First-principles data

Fe3PdPtNi7 (space group No. 47) by PBEsol → bulk modulus 224 GPa